Calculated properties

| compound | system | functional | remark | result |
|---|---|---|---|---|
| gaseous PMe2(SMe) | name: (methanethiolato)dimethylphosphine | G0W0@ωB97X-D3(BJ)//ωB97X-D3(BJ) | - | vertical ionization energy from occupied level 7 (counted from the HOMO, degenerate levels as one) 14.8 eV; vertical ionization energy from occupied level 8 (counted from the HOMO, degenerate levels as one) 15.1 eV; vertical ionization energy from occupied level 9 (counted from the HOMO, degenerate levels as one) 17.4 eV |
| amorphous indium gallium zinc oxide with an atomic ratio of In:Ga:Zn = 1:1:2 | O atom (neighbours Zn at 1.97 Å (which has 4 O), Zn at 1.97 Å (4 O), Ga at 2.00 Å (5 O), Zn at 2.08 Å (4 O); 2.56 Å from the defect) at an O vacancy (charge +2; the missing O was bonded to 4 Zn; nearest metals Zn at 1.9 Å, Zn at 2.2 Å, Zn at 2.4 Å, Zn at 2.7 Å and Zn at 2.9 Å), broadening width 1 eV, energies corrected to reproduce the experimental peak in ZnO | LAK with a full core hole on r2SCAN geometries | such values missed their lab check; a learned potential made the glass | oxygen K-edge XAS onset (0.25 Mb cross-section threshold) 531.78 eV; O K-edge XAS centroid (528–548 eV) 538.47 eV; O K-edge absorption peak energy (single peak) 535.3 eV |
| an O vacancy with 2 N in place of 2 O beside it near the interface of amorphous Al2O3 on amorphous In3GaZn2O8 | 0.4 Å into the amorphous In3GaZn2O8 from interface 1 | HSE06 hybrid DFT | one site in one model; a lower structure may be missing; involves a charge at which two N have bonded as N2 or its anion; includes a wider rearrangement of the stack; an unsure charge correction; not checked against measurements | passivation reaction energy, atom exchange with N2 and O2 molecules, negative for an exothermic reaction, with the Fermi level at mid-gap of amorphous In3GaZn2O8 6.12 eV |
| the aqueous cleavage of the Si-H bond of SiH2(GeH3)-H (a cluster model of SiGe) by OH⁻ with N(CH3)4⁺ | 3 further explicit waters, etchant at 1 mol/L, its parts already together, associative path | LC-ωPBE-D3(BJ)/SMD//B3LYP-D4 | this method missed its lab check | G_rel of the reactant complex (RC) at 25 °C, with the infinitely separated reactants set to zero 23.5 kJ mol⁻¹; relative Gibbs energy of TS1 (Si-O formation, 25 °C, separated reactants taken as zero) 48.2 kJ mol⁻¹; relative free energy ΔG of the adduct IM1 at 25 °C (separated reactants taken as zero) 34.5 kJ mol⁻¹; relative free energy of TS2 at 25 °C (Si-H cleavage, separated reactants taken as zero) 76.9 kJ mol⁻¹; Gibbs free energy of the second intermediate (bond cleaved, new group on the central atom) relative to the separated reactants at 25 °C 53.3 kJ mol⁻¹; ΔG of the product complex vs. separated reactants (25 °C) -52.8 kJ mol⁻¹ |